| Crystal | Space group | Case | Theory | Remark | Result |
|---|---|---|---|---|---|
| beta-Ga$_{2}$O$_{3}$ | - | Sn dopant on a Ga site complexed with a Be dopant on a Ga site, charge 0, on the Ga site with 4 O at 1.84 to 1.87 Å and the Ga site with 6 O at 1.94 to 2.08 Å, atom: Sn with 6 O at 2.02 to 2.12 Å, part of the defect | HSE06 ΔSCF on r2SCAN geometries | such values missed their lab check, which had only other elements | core-level Sn 3d binding-energy shift (relative to Sn on Ga's site at charge +1) -0.43 eV |
| monoclinic HfO$_{2}$ | P2$_{1}$/c, no. 14 | Ti dopant on a Hf site complexed with a Sn dopant on a Hf site, charge 0, atom: Sn with 7 O at 2.02 to 2.44 Å, part of the defect | r2SCAN ΔSCF | such values missed their lab check, which had only other elements | core-level Sn 3d binding-energy shift (relative to Sn on Hf's site at charge 0) -0.01 eV; initial-state part of the Sn 3d shift (relative to Sn on Hf's site at charge 0) 0.01 eV; final-state (screening) part of the Sn 3d shift (relative to Sn on Hf's site at charge 0) -0.02 eV |